Crystal; System; Method; Remark; Result
reaction Rh(cod)(Cp)* + H* → Rh(cod)* + CpH* on Rh(211); cod: 1,5-cyclooctadiene; harmonic transition-state theory on rev-vdW-DF2; "this method missed its lab check on barriers; an adsorbate's ring lies on the surface, and has nearly left its metal; the saddle is only one stage's, and another may be higher; a lower path, on which other bonds change too, may exist; DFT didn't follow the whole path"; "log10 of the forward rate coefficient in s⁻¹ per surface site at 200 °C, for unit coverages of the reactants 2.0; log10 of the forward rate coefficient in s⁻¹ per surface site at 300 °C, for unit coverages of the reactants 4.0; log10 of the forward rate coefficient in s⁻¹ per surface site at 400 °C, for unit coverages of the reactants 5.3"
SiH₂Br₂(ads) → SiH₂Br(ads) + Br(ads) on the Mo(111) surface; -; harmonic transition-state theory on rev-vdW-DF2; "this method missed its lab check on barriers; it probably has a faster way to split; the saddle is mainly another motion than the bond's breaking; further bonds break past the saddle"; "log₁₀ of the forward rate constant kf (s⁻¹) at 200 °C 12.6; log₁₀ of the forward rate constant kf (s⁻¹) at 300 °C 12.6; log₁₀ of the forward rate constant kf (s⁻¹) at 400 °C 12.6; log10 of the reverse rate constant in s⁻¹ at 300 °C, per site at unit coverages -13.0; log10 γ at 300 °C, γ = reaction probability per gas-surface collision 0.0"
the reaction Si3H8* → SiH3SiH2* + SiH3* on Ni-terminated δ-Ni2Si(100) (axes b < a < c) precovered with 5.7 Cl per nm²; 1.05 nm² cell; harmonic transition-state theory on r2SCAN+rVV10//rev-vdW-DF2; "the same calculation in rev-vdW-DF2 missed its lab check on clean surfaces' barriers; an adsorbed state may be short-lived; it may split as it lands; only an estimate, as no saddle converged"; "log₁₀ of the forward rate constant kf (s⁻¹) at 200 °C 5.1; log₁₀ of the forward rate constant kf (s⁻¹) at 300 °C 6.3; log₁₀ of the forward rate constant kf (s⁻¹) at 400 °C 7.1"
reaction HfH(NH2)CpCl2* → Hf(NH2)CpCl2* + H* on Hf/N-terminated HfN(100); -; harmonic transition-state theory on rev-vdW-DF2; this method missed its lab check on barriers; "log₁₀ of the forward rate constant kf (s⁻¹) at 200 °C 3.5; log₁₀ of the forward rate constant kf (s⁻¹) at 300 °C 5.2; log₁₀ of the forward rate constant kf (s⁻¹) at 400 °C 6.3; log10 of the reverse rate constant in s⁻¹ at 300 °C, per site at unit coverages 7.5"